First-principles data

| crystal | symmetry | system | theory | remark | result | experiment |
|---|---|---|---|---|---|---|
| HfNbTa2Mo4 | P4/mmm, No. 123 | - | AM05 | - | density of states within about 0.2 eV of the Fermi energy 0.969 states/eV per atom | - |
| Cu2Ga2SSe3 | C2, No. 5 | - | RPBE | doubtful: it includes the strain energy of another functional's geometry | E_f -0.46 eV per atom | - |
| In2Al2PSb3 | Pmm2, No. 25 | - | MACE-MPA-0+D3(BJ) (machine-learned potential) | - | Debye temperature (elastic) 230.4 K | - |
| Co2PtPd3Ni6 | Pmm2 | - | LDA | - | net spin moment 0.75 μB/atom | - |
| W4Ag | I4/m, No. 87 | - | LDA | doubtful: it includes the strain energy of another functional's geometry | E_f 0.49 eV per atom | - |
| YInGaN3 | Imm2 | - | PET-MAD-S 1.6 (machine-learned potential) | without LO-TO splitting | highest optical phonon frequency at Γ 590 1/cm | - |
| 2H-SiC | P63mc | +1% biaxial strain in the (0001) plane | TASK | - | calculated direct gap E_g,dir 4.906 eV | unstrained SiC (3C, F-43m): smallest direct gap 6.0 eV (298 K) |
| LiNbO3 (lithium niobate) | P21/c, No. 14 | - | GGA-PBEsol | - | a 6.196 Å; unit cell dimension b 8.191 Å; c lattice constant 9.421 Å; density ρ 4.108 g cm⁻³; ⟨d_NN⟩ 1.903 Å; angle β between the conventional lattice vectors a and c 90.12 degrees | LiNbO3 (trigonal 3m, R3c): density 4.64 g/cm³ (single crystal) |
| InGa3Al2N6 | R3, No. 146 | (0001) plane strained biaxially by -3% | GGA-PBEsol | - | perpendicular strain ε_⊥ along the (0001) normal 1.690 % | - |
| ordered GeS0.5Se0.5 | - | 2D sheet, in-plane strain: +4.8%, biaxial | GGA-PBE | - | wavenumber of the lowest-lying optical phonon at the Brillouin zone centre (negative if imaginary) 77.72 1/cm | - |
| Cs2YAsSe | P-6m2, No. 187 | uniaxial strain ∥ [11-20]: +2.4% | PET-OMat-S (machine-learned potential) | doubtful: it relaxed to a cell whose proportions differ from the given one's by over 8% | volume per atom 49.4 Å^3/atom | - |
| ordered Sn0.5Ge0.5Te | Cm, No. 8 | (100) plane strained biaxially by -1% | HSE06@PBE | doubtful: the step to a band edge, which was taken from another method's bands, may not hold here | calculated electronic band gap 0.35 eV | - |
| K2ReBr6 (potassium hexabromorhenate) | Fm-3m, No. 225 | keeping the K2ReCl6 lattice | r²SCAN | - | net spin moment 0.33 μB/atom | - |
| Ga3AlNAs3 | Pm, No. 6 | - | GGA-PBEsol | - | density ρ 5.112 g cm⁻³; ⟨d_NN⟩ 2.191 Å; a 5.278 Å; unit cell dimension b 3.807 Å; c lattice constant 7.678 Å; angle β between the conventional lattice vectors a and c 90.25 degrees | - |
| Cu3Zn2Al5 | Cm | -1.2% uniaxial strain along [001] | LDA | - | density of states within about 0.2 eV of the Fermi energy 0.234 states/eV per atom; total energy per atom referenced to zero strain 0.618 meV atom⁻¹; σ (uniaxial, tension positive) -1.228 GPa | - |
| InGa2As3 | I-4m2, No. 119 | (001) plane strained biaxially by +2.4% | PET-OMAD-S (machine-learned potential) | without LO-TO splitting | highest optical phonon frequency at Γ 237 1/cm | - |